| formula | system | functional | remark | result |
|---|---|---|---|---|
| hydroxylated wurtzite ZnO(0001) with 5.6 bridging OH/nm² | reaction O-InMe(dmp)* + H2O → O-In(OH)(dmp)* + CH4 (co-reactant's ligand exchange; following O-H* + InMe2(dmp) → O-InMe(dmp)* + CH4; the grafted In is bonded to one O and one OH of the surface; dmp = 3-dimethylaminopropyl), periodic surface cell, 1.08 nm² | transition-state theory on r²SCAN+rVV10 | this method missed its lab check on barriers; a higher saddle may lie on the way; other bonds change too; the polar slab has an unscreened field; the reference surface relaxed to a lower form | log10 of the reaction rate per free site in s⁻¹ from the gas at 1 Torr and 200 °C -2.1; log10 of the reaction rate per free site in s⁻¹ from the gas at 1 Torr and 300 °C -1.4; log10 of the reaction rate per free site in s⁻¹ from the gas at 1 Torr and 400 °C -0.9; base-10 logarithm of the rate constant (s⁻¹) at 100 °C, with the adsorbed state as the initial state -5.3; base-10 logarithm of the rate constant (s⁻¹) at 200 °C, with the adsorbed state as the initial state -1.3; base-10 logarithm of the rate constant (s⁻¹) at 300 °C, with the adsorbed state as the initial state 1.3 |
| hydrogen-passivated germanium (001) surface with 2×1 periodicity | reaction SnCl2(g) + H* → SnHCl2* (insertion in a surface bond) at a surface Ge atom, periodic surface cell, 2.56 nm² | transition-state theory on r²SCAN+rVV10 | not checked against measurements; a lower path may exist | log10 of the reaction rate per free site in s⁻¹ from the gas at 1 Torr and 300 °C -4.9; log10 of the reaction rate per free site in s⁻¹ from the gas at 1 Torr and 400 °C -3.9; log10 of the reaction rate per free site in s⁻¹ from the gas at 1 Torr and 500 °C -3.2; base-10 logarithm of the rate constant (s⁻¹) at 300 °C, with the adsorbed state as the initial state 0.5; base-10 logarithm of the rate constant (s⁻¹) at 400 °C, with the adsorbed state as the initial state 2.3; base-10 logarithm of the rate constant (s⁻¹) at 500 °C, with the adsorbed state as the initial state 3.7 |
| F-covered Si(110) with one adatom bound to each topmost Si | etch step (*Si)(*SiF)SiF2 + F2(g) → (*Si)SiF3 + *SiF2 (F2 breaking the Si-Si chain bond; once the site has reacted with 1 F2), supercell cross-section 1.25 nm² | transition-state theory on RPBE//r²SCAN+rVV10 | r2SCAN+rVV10 missed its lab check on barriers; a lower path may exist; for an etchant aimed at that atom, though a free one may go elsewhere | log10 of the reaction rate per free site in s⁻¹ from the gas phase at 1 Torr and 25 °C -0.3; log10 of the reaction rate per free site in s⁻¹ from the gas phase at 1 Torr and 250 °C 1.3; log10 of the reaction rate per free site in s⁻¹ from the gas phase at 1 Torr and 600 °C 2.3 |
| β-Si3N4(0001) with respective NH2 and NH surface densities of 6.0 and 6.0 nm⁻² | reaction N-H* + InCp → N-In* + CpH (first ligand exchange), slab area 1.50 nm² per cell | transition-state theory on HSE06-D3(BJ)//r²SCAN+rVV10 | r2SCAN+rVV10 missed its lab check on barriers; the products lie above the transition state | log10 of the reaction rate per free site (s⁻¹) from the gas phase at 1 Torr and 100 °C -6.7; log10 of the reaction rate per free site (s⁻¹) from the gas phase at 1 Torr and 200 °C -5.0; log10 of the reaction rate per free site (s⁻¹) from the gas phase at 1 Torr and 300 °C -3.9; log10 of the reaction rate per free site (s⁻¹) from the gas phase at 1 Torr and 400 °C -3.1; log_10 k(100 °C) for barrier crossing by the adsorbed reactant (k in s⁻¹) -2.2; log_10 k(200 °C) for barrier crossing by the adsorbed reactant (k in s⁻¹) 0.8 |